Simulation summary

Ni4GeSn (P-6m2), at 7.5 GPa / LDA / density of states within about 0.2 eV of the Fermi energy: 0.585 states/eV per atom
PbSi2C2Sn (P3m1) / PW91+SOC / density of states within about 0.2 eV of the Fermi energy: 0.259 states/eV per atom
thallium (Fm3̄m) / LAK / density of states within about 0.2 eV of the Fermi energy: 0.834 states/eV per atom / Fermi-surface average of vF: 8.724 10⁵ m/s
Al₃Cu (R3̄m) / rSCAN / density of states within about 0.2 eV of the Fermi energy: 0.392 states/eV per atom
MoZrN₂ (P6̄m2), +1.5% biaxial strain in the (0001) plane, other dimensions held / PBEsol / density of states within about 0.2 eV of the Fermi energy: 0.259 states/eV per atom / Fermi-surface average of vF: 2.341 10⁵ m/s / strain energy Es: 9.629 meV/atom / direction-averaged in-plane stress σip (positive for tension): 9.741 GPa
Cu₃Ni₂ (C2/m), +1.5% biaxial strain in the (100) plane / LAK (remark: doubtful) / density of states within about 0.2 eV of the Fermi energy: 0.677 states/eV per atom
ReNbS₂Se₂ (P6̄m2) / LDA (VWN) / density of states within about 0.2 eV of the Fermi energy: 0.739 states/eV per atom
TiZr₃HfN₅ (Cm), -2.4% uniaxial strain along [001] / PBEsol / density of states within about 0.2 eV of the Fermi energy: 0.354 states/eV per atom / strain energy Es: 6.834 meV/atom / uniaxial stress σ (positive in tension): -7.977 GPa